DFT results

1. La8GeSe4S3 (No. 166): PBEsol DOS within ~0.4 eV of E_F 0.501 states/eV per atom
2. Bi2O2Te (I4/mmm), Li substituting for Bi, 1 in 10: LDA DOS within ~0.4 eV of E_F 0.225 states/eV per atom